Simulation summary

Au3PS4 (I-42m) was studied in HSE06 (remark: doubtful: it includes the strain energy of another functional's geometry), where its E<sub>f</sub> equals 0.01 eV atom⁻¹.